DFT results

Crystal  System  Theory  Remark  Result
amorphous indium gallium zinc oxide with an atomic ratio of In:Ga:Zn = 2:3:1  O atom (bonded to 3 In; 3.62 Å from the defect) at an O vacancy (charge +2; the missing O was bonded to 1 In and 2 Ga; nearest metals In at 2.1 Å, Ga at 2.3 Å, Ga at 2.5 Å, Ga at 2.6 Å and Ga at 3.5 Å)  r²SCAN  such values missed their lab check; a learned potential made the glass  quadrupole coupling C_Q of ¹⁷O 3.64 MHz; field-gradient asymmetry η 0.68
amorphous In-Ga-Zn oxide (In:Ga:Zn = 1:1:2)  O atom (bonded to 1 Ga and 2 Zn; 3.11 Å from the defect) at an O vacancy (charge 0; the missing O was bonded to 1 In, 1 Ga and 2 Zn; nearest metals Zn at 1.8 Å, Ga at 2.1 Å, In at 2.5 Å, Zn at 2.6 Å and Zn at 2.9 Å)  HSE06 on r2SCAN geometries  such values missed their lab check; a learned potential made the glass  quadrupole coupling C_Q of ¹⁷O 4.61 MHz
amorphous indium gallium zinc oxide with an atomic ratio of In:Ga:Zn = 1:3:2  O atom (bonded to 1 In, 1 Ga and 1 Zn at 1.82 to 2.09 Å), defect-free, quenched sample 2  r²SCAN  such values missed their lab check; a learned potential made the glass  quadrupole coupling C_Q of ¹⁷O 5.32 MHz; field-gradient asymmetry η 0.10
amorphous InGaZnO4  O atom (bonded to 1 In, 1 Ga and 2 Zn; 3.89 Å from the defect) at interstitial H (charge -1; as H on metal; nearest metals Ga at 1.6 Å, Zn at 1.8 Å, Zn at 2.9 Å, Zn at 3.2 Å and Zn at 3.3 Å)  LAK on r2SCAN geometries  such values missed their lab check; a learned potential made the glass; the structure isn't a minimum in HSE06; usually not the lowest form at this charge  quadrupole coupling C_Q of ¹⁷O -1.47 MHz